Calculated properties

N5 Nb4 (I4/m, #87), (001) face, top layer N5 Nb4, then N5 Nb4 by DFT (r2SCAN) → work function Φ 3.18 eV
antiperovskite Mn3IrN (Pm-3m, #221), (100) face, top layer MnIr, then Mn2N and, on the other side, top layer Mn2N, then MnIr by DFT (r2SCAN) → surface energy averaged over both terminations 1.72 J m-2, mean tensile surface stress τ (in-plane average) 1.8 N/m
MgTeO4 (P2/c), Sm incorporated on the Mg sublattice, Δμ from equilibrium with the host's decomposition products by r2SCAN with HSE06 band edges (remark: further charges may be stable) → defect formation energy at mid-gap 0.94 eV
ZnInGeAs3 (Cm), Ge vacancy, in the growth that favours it most by r2SCAN+rVV10 with HSE06 band edges → charge-state +2 formation energy (E_F at the VB maximum) 2.17 eV, charge-state +1 formation energy (E_F at the VB maximum) 2.29 eV, charge-state 0 formation energy (E_F at the VB maximum) 1.84 eV, charge-state -1 formation energy (E_F at the VB maximum) 2.48 eV, charge-state -2 formation energy (E_F at the VB maximum) 3.33 eV